Computed values

amorphous In-Ga-Zn oxide (In:Ga:Zn = 4:2:3), Zn atom (bonded to 4 O; 3.89 Å from the defect) at an O vacancy (charge 0; the missing O was bonded to 3 In and 1 Zn; nearest metals In at 1.8 Å, Zn at 1.8 Å, In at 2.5 Å, In at 3.1 Å and Zn at 3.6 Å) | LAK on r2SCAN geometries (remark: such values missed their lab check; a learned potential made the glass) | ⁶⁷Zn NMR quadrupolar coupling parameter C_Q: 34.0 MHz
a-Al₂O₃ slab with 7.2 surface OH per nm², (cyclopentadienyl)trimethoxohafnium adsorbed, supercell area 1.11 nm², p_gas = 10 Pa | transition-state theory on ωB97M-V//r2SCAN+rVV10 (remark: not checked against measurements; one patch of a glass that a learned potential made; the slab has a lower form) | log10 of the equilibrium fractional coverage of the molecular (non-dissociated) precursor state at 250 °C, ignoring its reactions: -0.1
WOI adsorbed on the W(110) surface | rev-vdW-DF2 | nearest-neighbour distance from adsorbate W to surface W: 2.56 Å | shortest adsorbate-to-substrate I–W bond distance: 2.90 Å | shortest adsorbate-to-substrate O–W bond distance: 1.99 Å | W–I bond distance in the adsorbate: 2.75 Å | W–O bond distance in the adsorbate: 1.87 Å
two-atom system of uncharged H and Ru in free space, ΔE = E_pair − ΣE_atom, lowest electronic state identified | scalar-relativistic LDA (remark: not checked against measurements) | interaction potential at an internuclear distance of 0.6 Å: 57.83 eV | interaction potential at an internuclear distance of 0.7 Å: 31.61 eV | interaction potential at an internuclear distance of 0.8 Å: 17.00 eV | interaction potential at an internuclear distance of 0.9 Å: 8.499 eV | interaction potential at an internuclear distance of 1 Å: 3.392 eV | interaction potential at an internuclear distance of 1.1 Å: 0.291 eV
β-Si₃N₄(0001) surface terminated with 6.0 NH₂ and 6.0 NH per nm², band of the bend of NH bonded to two Si (the lower in wavenumber of 2 such; one mode per cell) at the reacting site after the step N-H* + MoF6 → N-MoF5* + HF, cell area 1.5 nm² | rev-vdW-DF2 (remark: not checked against measurements; the product may have lower forms) | out-of-plane IR intensity per cell: 0.0 km/mol
ZrHfO₄ (Pc), substitutional La impurity at the Zr site (La_Zr), polar orthorhombic polymorph, (001) planes occupied alternately by hafnium and zirconium, defect with net charge +2, electron spin 3/2 and symmetry close to C1 | DD-PBE0 on HSE06 geometries (remark: a lower, rearranged state exists; the ground state is unsure; the defect's images may have set the spin's place) | total spin population on the Hf atoms: -0.04 electrons | total spin population on the La atoms: 0.04 electrons | total spin population on the O atoms: 3.05 electrons | total spin population on the Zr atoms: -0.06 electrons
tetragonal (P42/nmc) Hf0.5Zr0.5O2 with Ge on 18.8% of the cation sites, stress-free, one quasi-random Hf13Zr13Ge6O64 cell | DFT-HSE06 (remark: not checked against measurements; the tetragonal cell is distorted, and is tetragonal only on average) | mean optical dielectric constant: 4.41
Al₅Y₃O₁₂ garnet, substitutional As impurity at the O site (As_O), each chemical potential set to the energy per atom of the pure element | DFT-HSE06 (remark: an unsure finite-size correction; not checked against measurements) | E_form at the VBM (q = +5): -4.42 eV
gaseous MoCp2, name: bis(cyclopentadienyl)molybdenum | ωB97M-V//ωB97X-D3(BJ) (remark: not checked against measurements) | vertical EA: 0.28 eV | EA (adiabatic): 0.45 eV | E(neutral) − E(anion) at the anion's equilibrium geometry: 0.54 eV
AlN(10-10), with one NH2 on each top Al and one H on each top N, etch step *Al + *NH2 + HF(g) → *Al-F + NH3(g) (HF turning NH2 into NH3), 0.93 nm² cell | HSE06-D3(BJ)//r2SCAN+rVV10 (remark: not checked against measurements) | ΣE(isolated products) − ΣE(isolated reactants): -1.31 eV | energy change on forming the adsorbed products from the separated reactants: -1.70 eV | desorption energy E_des of the volatile product: 0.39 eV
gas-phase dissociation GaMe3(SMe2)⁺ → GaMe2(SMe2)⁺ + CH3 | ωB97M-V//ωB97X-D3(BJ) (remark: not checked against measurements) | energy change on dissociation at 0 K: 0.42 eV
barium-doped HfO₂, monoclinic P21/c polymorph, 6.25% cation-site substitution, 3.12% of O sites vacant as compensation, coherent with the (001) plane of the polar phase at +2% biaxial strain, in its own most stable orientation, one SQS supercell (Hf₃₀Ba₂O₆₂) | r2SCAN+rVV10 (remark: not checked against measurements; the monoclinic phase is strongly distorted) | shortest lattice parameter of the pseudocubic cell: 5.114 Å | intermediate pseudocubic lattice constant: 5.144 Å | longest pseudocubic lattice constant: 5.384 Å